DFT results

TaIrCoCu [#216] by PBEsol => density of states within about 0.2 eV of the Fermi energy 0.362 states/eV per atom, Fermi velocity averaged over the Fermi surface 3.267 10⁵ m/s
Pd₂B [#140] by PBEsol => density of states within about 0.2 eV of the Fermi energy 0.391 states/eV per atom
Mn₂FeAl [#225] by r2SCAN (remark: not the ground state) => density of states within about 0.2 eV of the Fermi energy 0.732 states/eV per atom, Fermi velocity averaged over the Fermi surface 3.275 10⁵ m/s, spin polarization near the Fermi level -43.43 %, maximum site-projected spin moment 3.145 Bohr magnetons
UCuP₂ [#129] by HISS => density of states within about 0.2 eV of the Fermi energy 0.194 states/eV per atom, spin polarization near the Fermi level 21.04 %, maximum site-projected spin moment 1.888 Bohr magnetons